Compound	System	Functional	Remark	Core-level Mo 3d5/2 binding-energy shift (relative to Mo bonded to 2 O and 2 Cl in gaseous MoO2Cl2) [eV]
unpassivated silicon (100) in the p(2×2) tilted-dimer structure	Mo atom (bonded to 2 O and 2 Cl) of intact adsorbed MoO2Cl2, areal coverage of 0.85 per square nanometer	PBEsol ΔSCF on r2SCAN+rVV10 geometries	not checked against measurements; at best metastable, as a reacted form is lower; less sure, as electrons probably drifted into a level that the hole pulls down; about the mean of a spin-split line; less sure for a transition metal in a compound	-4.39